Simulation summary

crystal	symmetry	system	functional	remark	formation energy [eV]
AlMoTa2N2	P4/nmm	neutral Mo antisite on the Ta site (Mo_Ta) (site 1 of 2), 48-atom supercell, referenced to the pure elements	r2SCAN+D3(BJ)-ATM+SOC	doubtful: it includes the strain energy of another functional's geometry	1.67
Sn2BaGe2	I4/mmm	neutral C interstitial defect (C_i), 25-atom supercell, referenced to the pure elements	BEEF-vdW	doubtful: it includes the strain energy of another functional's geometry	2.54
NiPtNb2	I4/mmm	neutral Nb monovacancy (V_Nb), 36-atom supercell, referenced to the pure elements	r²SCAN	-	2.15
BaCu2Al3	Cmcm	neutral Ba vacancy, 24-atom cell, from the pure elements	GGA-PBEsol	-	2.36
ZnCd2S3	Cm	neutral S monovacancy (V_S) (site 3 of 6), 36-atom supercell, referenced to the pure elements	r²SCAN	-	3.03
Al5InSc6	Immm	neutral Sc monovacancy (V_Sc) (next to 7 Al, 1 In and 6 Sc), 24-atom supercell, referenced to the pure elements	GGA-PBEsol	-	1.20
Al2MgSe4	P-42m	neutral Al antisite on the Mg site (Al_Mg), 28-atom supercell, referenced to the pure elements	SevenNet-0 (machine-learned potential)	-	0.57
hafnium germanate	P4/nbm	neutral Ge monovacancy (V_Ge), 48-atom supercell, referenced to the pure elements	MACE-MPA-0+D3(BJ) (machine-learned potential)	-	10.48